{"compound": "bare W(110) against amorphous Si3N4 having 4.3 NH2 and 4.3 NH sites per nm²", "system": "initial uptake of Mo(CO)6 after the inhibitor butyltrihydroxysilane (100 Pa; a full layer wherever it stays), gas-phase precursor at a pressure of 10 Pa", "method": "transition-state theory on rev-vdW-DF2//r2SCAN+rVV10 (no better than guessing on published processes)", "remark": "this method missed its lab check on sticking probabilities; first steps on ideal surfaces, not a film's selectivity; one patch of a glass that a learned potential made; the slab has a lower form; this approach missed its lab check on selectivity; uptake on Si3N4 is rough; uptake on W(110) may be too low", "log10 uptake rate on W(110) minus log10 uptake rate on Si3N4 at 150 °C": -34.9, "log10 uptake rate on W(110) minus log10 uptake rate on Si3N4 at 250 °C": -28.7, "log10 uptake rate on W(110) minus log10 uptake rate on Si3N4 at 350 °C": -24.4}